Computed values

Calculations on lithium fluoride (LiF) (uniaxially strained by -0.8% along [001]) with PBEsol yield an electron band mass of 0.90 m_0.

Calculations on Pb2ZrHfO6 [I4mm] with PBE yield an electron band mass of 0.31 m_0.